Calculated properties

Formula & Space group & Theory & Calculated VBM–CBM gap [eV] \\
\hline
S3SeTe3Y4 & C2, monoclinic & HSE06 & 2.17 \\